Simulation summary

compound & space group & system & method & remark & top zone-centre optical mode [1/cm] \\
\hline
YLu3Ni4Sb4 & P-43m & at 6 GPa & DFT (PBEsol) & without LO-TO splitting & 241 \\